{"compound": "baddeleyite (ZrO2)", "system": "Y(Zr)-Y(Zr) associate, charge -1, spin 1/2, about C1 symmetry, nucleus: Zr with 7 O at 2.06 to 2.24 Å, 2.12 Å from the atom with the most spin", "method": "DD-PBE0 on HSE06 geometries", "remark": "this charge is never the stable one; the isotropic part is numerically unsure by about 3 MHz; the isotropic part lacks core polarization", "a_iso(⁹¹Zr) [MHz]": 11.6}